formula	symmetry	theory	remark	result
tetragonal PF4Br	P4/nmm	PET-MAD-S 1.6 (machine-learned potential)	-	bulk elastic modulus 14 GPa
trigonal SnZnO2	P3m1	MACE-MPA-0 (machine-learned potential)	doubtful: it relaxed to a cell whose proportions differ from the given one's by over 8%; without LO-TO splitting	highest phonon wavenumber at q = 0 (without LO–TO splitting) 436 cm^-1